DFT results

vdW-DF-cx predicts that a (1 0 0) slab of rutile vanadium dioxide (film thickness 6.9 Å) has a DOS within ~0.2 eV of EF of 0.414 states/eV per atom, a spin polarisation in the vicinity of the Fermi level of 91.26 % and a largest local spin magnetic moment μ_spin of 1.459 μB.

DFT-PBE gives a (1 0 0) slab of TaNbAsP (space group Imm2) (film thickness 6.7 Å) a DOS within ~0.2 eV of EF of 0.653 states/eV per atom.

DFT-PBEsol gives a (1 0 0) slab of Co₂HfSi₂ (space group I4/mmm) (film thickness 5.5 Å) a DOS within ~0.2 eV of EF of 1.062 states/eV per atom.

DFT-r2SCAN gives a (1 1 0) slab of zinc-blende gallium bismuthide (film thickness 6.7 Å) a DOS within ~0.2 eV of EF of 0.083 states/eV per atom.

DFT-PBE predicts that a (1 0 0) slab of diniobium carbide (space group Pnma) (film thickness 16.3 Å) has a DOS within ~0.2 eV of EF of 0.532 states/eV per atom.

WC predicts that HfCd (space group P4/nmm) has a DOS within ~0.2 eV of EF of 0.581 states/eV per atom.

DFT-PBE gives the (001) surface of orthorhombic TiNiSi (space group Pnma) (14.1 Å film) a DOS within ~0.2 eV of EF of 0.702 states/eV per atom.

DFT-PBEsol predicts that a (101̄0) slab of Ti₂CN (space group R3̄m) (film thickness 3.5 Å) has a DOS within ~0.2 eV of EF of 0.380 states/eV per atom.

DFT-r2SCAN predicts that a (1 1 0) slab of TiVGe₄ (space group F222) (film thickness 6.4 Å) has a DOS within ~0.2 eV of EF of 0.507 states/eV per atom.

PBE+D3(BJ) gives a two-dimensional (2D) nanosheet of VSn₂S₂Se₄ (space group C2/m) (1-layer-thick film) a DOS within ~0.2 eV of EF of 0.511 states/eV per atom, a spin polarisation in the vicinity of the Fermi level of 64.74 % and a largest local spin magnetic moment μ_spin of 1.165 μB.

WC predicts that the (100) surface of NbGa3 (space group I4/mmm) (5.7 Å film) has a DOS within ~0.2 eV of EF of 0.741 states/eV per atom.

DFT-PBE gives the (010) surface of Ti2GaSi (space group Pmc21) (10.2 Å film) a DOS within ~0.2 eV of EF of 1.088 states/eV per atom.

r2SCAN+D3(BJ) predicts that a (0 0 1) slab of body-centered tetragonal indium (film thickness 20.2 Å) (remark: doubtful) has a DOS within ~0.2 eV of EF of 0.399 states/eV per atom.

DFT (LDA) gives the (100) surface of CoB (space group Pnma) (5.1 Å film) (remark: doubtful) a DOS within ~0.2 eV of EF of 0.747 states/eV per atom.

PW91 predicts that TiC (space group P63/mmc) has a DOS within ~0.2 eV of EF of 0.128 states/eV per atom.

DFT-r2SCAN predicts that vacancy-ordered double perovskite cesium hexachlorotungstate(IV) (space group Fm3̄m) has a DOS within ~0.2 eV of EF of 1.478 states/eV per atom.

DFT-PBE predicts that SrCa₅ (space group C2/m) has a DOS within ~0.2 eV of EF of 1.283 states/eV per atom.

DFT-PBE predicts that a (101̄0) slab of WAl₅ (space group P6₃22) (film thickness 4.3 Å) has a DOS within ~0.2 eV of EF of 0.703 states/eV per atom.

DFT-PBE predicts that a (1 1 1) slab of silver (film thickness 4.8 Å) has a DOS within ~0.2 eV of EF of 0.305 states/eV per atom.

DFT-PBE gives Mo₄Ag (space group Fmmm) a DOS within ~0.2 eV of EF of 0.653 states/eV per atom.

PBE+D3(BJ) predicts that a two-dimensional (2D) nanosheet of Mo₄STe₇ (space group Pm) (1-layer-thick film) has a DOS within ~0.2 eV of EF of 0.322 states/eV per atom.

DFT-PBEsol gives the (100) surface of WMoSi4 (space group C2/m) (11.8 Å film) a DOS within ~0.2 eV of EF of 0.431 states/eV per atom.

DFT-PBE gives a (0 0 1) slab of iron diantimonide (space group Pnnm) (film thickness 5.0 Å) a DOS within ~0.2 eV of EF of 0.744 states/eV per atom, a spin polarisation in the vicinity of the Fermi level of -42.04 % and a largest local spin magnetic moment μ_spin of 1.942 μB.

DFT-PBE predicts that the (001) surface of W2Mo5 (space group C2/m) (10.5 Å film) has a DOS within ~0.2 eV of EF of 0.877 states/eV per atom.

RPBE predicts that a (0 1 0) slab of CoNiGeSi (space group Pmc2₁) (film thickness 5.8 Å) has a DOS within ~0.2 eV of EF of 0.496 states/eV per atom.

DFT-PBEsol predicts that a (0001) slab of TiW₄ (space group R3̄m) (film thickness 13.8 Å) has a DOS within ~0.2 eV of EF of 0.688 states/eV per atom.

PW91 gives a (0 0 1) slab of MoSi2-type Au₂Al (film thickness 13.1 Å) a DOS within ~0.2 eV of EF of 0.254 states/eV per atom.

PBE+D3(BJ) gives Cu₂STe (space group P4mm) a DOS within ~0.2 eV of EF of 0.596 states/eV per atom and a Fermi velocity averaged over the Fermi surface of 4.490 10⁵ m/s.

PBE+D3(BJ) gives a (1 1 0) slab of AuLiGa (space group F4̄3m) (film thickness 10.6 Å) a DOS within ~0.2 eV of EF of 0.442 states/eV per atom.

DFT (LDA) gives CaBe₂Ge₂ (space group P4/nmm) a DOS within ~0.2 eV of EF of 0.159 states/eV per atom.

DFT-PBE predicts that a (112̄0) slab of CoCu (space group R3̄m) (film thickness 5.0 Å) has a DOS within ~0.2 eV of EF of 1.033 states/eV per atom, a spin polarisation in the vicinity of the Fermi level of -60.59 % and a largest local spin magnetic moment μ_spin of 1.870 μB.

DFT-PBE predicts that a (101̄0) slab of delta-AuSn (space group P6₃/mmc) (film thickness 15.0 Å) has a DOS within ~0.2 eV of EF of 0.425 states/eV per atom.